Calculated properties

Formula  Theory  Remark  Result
RuGa/Si (110) metal-semiconductor junction  r²SCAN with HSE06 band edges  this method failed its lab check  n-type SBH 0.66 eV; p-type SBH 0.46 eV
LaPt5/ZnTe (001) metal-semiconductor junction  r²SCAN with HSE06 band edges  this method failed its lab check  n-type SBH 1.36 eV; p-type SBH 0.60 eV
LaS (100) [Fm-3m]/6H SiC (10-10) contact  r²SCAN+rVV10 with HSE06 band edges  this method failed a lab check: a barrier's change between two metals on one substrate  n-type SBH 1.80 eV; p-type SBH 1.12 eV
Pm-3m ScAl3(100) on P-4m2 HgCdTe2(001) [zincblende (100)]  r²SCAN+rVV10 with HSE06 band edges  this method failed a lab check: a barrier's change between two metals on one substrate  n-type SBH -0.31 eV; p-type SBH 0.74 eV
P-3m1 PtSe2(0001) on P-3m1 PtS2(0001)  r²SCAN+rVV10 with HSE06 band edges  this method failed a lab check: a barrier's change between two metals on one substrate  n-type SBH 0.49 eV; p-type SBH 0.71 eV
Sc/4H-SiC (0001) metal-semiconductor junction  r²SCAN with HSE06 band edges  this method failed its lab check  n-type SBH 1.84 eV; p-type SBH 1.30 eV
monolayer ZrS2 on ZrN(100)  r²SCAN+rVV10 with HSE06 band edges  this method failed a lab check: a barrier's change between two contacts, against spectra  n-type SBH 0.301 eV; p-type SBH 1.685 eV
YSi (111) [Cmcm]/BaTe2 (100) [I4/mcm] contact  r²SCAN+rVV10 with HSE06 band edges  this method failed a lab check: a barrier's change between two metals on one substrate  n-type SBH 0.61 eV; p-type SBH 0.47 eV
interface of C49-TiSi2(010) on Si0.5Ge0.5(001)  DFT (r2SCAN)  an idealized interface; this method failed its lab check  Schottky barrier height for electrons 0.39 eV; φB,p 0.20 eV
TiH2 (101) [I4/mmm]/AlGaAs2 (112) [P-4m2] [zincblende (110)] contact  r²SCAN+rVV10 with HSE06 band edges  this method failed a lab check: a barrier's change between two metals on one substrate  n-type SBH 0.64 eV; p-type SBH 1.11 eV
TiN on AlGaAs2(001)  r²SCAN with HSE06 band edges  this method failed a lab check: a barrier's change between two contacts on one III–V crystal; this method failed a lab check: a barrier's change between two nitrides or other such compounds on Si or Ge  n-type SBH 1.10 eV; p-type SBH 0.64 eV
Cr on InGaP2(001)  r²SCAN with HSE06 band edges  this method failed a lab check: a barrier's change between two contacts on one III–V crystal; this method failed a lab check: a barrier's change between two nitrides or other such compounds on Si or Ge  n-type SBH 0.73 eV; p-type SBH 1.00 eV